First-principles data

H substituting for one Co atom at a depth of 0.1 Å in Co/Si-terminated CoSi(100), H in a side position in the vacancy, including vacancy formation | RPBE on rescaled rev-vdW-DF2 geometries (remark: the same calculation in rev-vdW-DF2 missed its lab check on pure metals) | impurity segregation energy, E(this site) − E(same site type 4.3 Å deep) -1.29 eV
TiN(100) surface with one N atom 2.1 Å below it replaced by Si | r2SCAN+rVV10 on rescaled rev-vdW-DF2 geometries (remark: the same calculation in rev-vdW-DF2 missed its lab check on pure metals; reference state: run without spin, though it may be magnetic) | impurity segregation energy, E(this site) − E(same site type 4.3 Å deep) -0.32 eV
Cu substituting for one Ni atom at a depth of 1.4 Å in Al-terminated NiAl(100) | BEEF-vdW on rescaled rev-vdW-DF2 geometries (remark: the same calculation in rev-vdW-DF2 missed its lab check on pure metals) | impurity segregation energy, E(this site) − E(same site type 4.3 Å deep) -0.01 eV
cubic Ag (Fm-3m, #225), niobium replacing silver at the intrinsic stacking fault on the (111) plane | PBEsol on r2SCAN geometries (remark: not checked against measurements; this method finds another magnetic state) | segregation energy at the site closest to the fault plane (negative = bound) 0.073 eV | segregation energy at the lowest-energy site near the fault (negative = bound) 0.005 eV